First-principles data

According to DFT (r2SCAN), NbVNi in Imma has a mean Bader charge (Nb) of 0.66 e, a mean Bader charge (V) of 0.37 e and a mean Bader charge (Ni) of -1.03 e.
According to DFT (r2SCAN), KSrAsO₄ in P2₁2₁2₁ has a mean Bader charge (K) of 0.85 e, a mean Bader charge (Sr) of 1.68 e, a mean Bader charge (As) of 2.76 e and a mean Bader charge (O) of -1.32 e.
According to r2SCAN+rVV10, Y₆Sn₂BiSe₃ in C2/m has a mean Bader charge (Y) of 1.71 e, a mean Bader charge (Sn) of -1.96 e, a mean Bader charge (Bi) of -1.71 e and a mean Bader charge (Se) of -1.54 e.
At the DFT (r2SCAN) level, Fe2Sn3 in P-4c2 shows a mean Bader charge (Fe) of 0.01 e and a mean Bader charge (Sn) of -0.01 e.
According to DFT (r2SCAN), FrIF2 in R-3m has a mean Bader charge (Fr) of 0.94 e, a mean Bader charge (I) of 0.54 e and a mean Bader charge (F) of -0.74 e.
According to DFT (r2SCAN), BiFeSe in Pbca has a mean Bader charge (Bi) of 0.17 e, a mean Bader charge (Fe) of 0.62 e and a mean Bader charge (Se) of -0.79 e.
According to r2SCAN+rVV10, tin sesquiselenide in Pnma has a mean Bader charge (Sn) of 1.14 e and a mean Bader charge (Se) of -0.76 e.
At the r2SCAN+rVV10 level, Ba8Rh3S in R-3m shows a mean Bader charge (Ba) of 0.87 e, a mean Bader charge (Rh) of -1.74 e and a mean Bader charge (S) of -1.47 e.